DFT results

Crystal, System, Method, Remark, Binding energy offset of the magnesium 2p3/2 photoemission peak from the substrate's own peak [eV]
clean MgO(100) slab, "surface Mg atom (bonded to 5 O, and to F of the adsorbate; 2.2 Å below the adsorbate-free surface's top heavy atom; one of 2 alike) beside reacted hexafluorobutadiene (split into C4F5 (on Mg and O) and F (on Mg)), surface coverage 0.71 nm⁻²", HSE06 ΔSCF on r2SCAN+rVV10 geometries, "its lab check passed, but had no case like this; other products may be lower", 0.41